DFT results

D019 Fe3Ga (#194), start: PBEsol | G0W0@PBEsol | lifetime of electrons at 2 eV by G0W0 from PBEsol: 3.3 fs | inelastic mean free path of electrons at 2 eV by G0W0 from PBEsol: 1.2 nm | lifetime of holes at 2 eV by G0W0 from PBEsol: 2.7 fs | inelastic mean free path of holes at 2 eV by G0W0 from PBEsol: 0.4 nm | inelastic mean free path of electrons at 5 eV by G0W0 from PBEsol: 0.9 nm | ratio of majority to minority electrons' paths at 2 eV by G0W0 from PBEsol: 14.2
L21 Co2MnAl | G0W0@PBEsol | lifetime of electrons at 2 eV by G0W0 from PBEsol: 3.8 fs | inelastic mean free path of electrons at 2 eV by G0W0 from PBEsol: 1.5 nm | inelastic mean free path of electrons at 5 eV by G0W0 from PBEsol: 1.2 nm | lifetime of holes at 2 eV by G0W0 from PBEsol: 2.7 fs | inelastic mean free path of holes at 2 eV by G0W0 from PBEsol: 0.5 nm | ratio of majority to minority electrons' paths at 2 eV by G0W0 from PBEsol: 8.1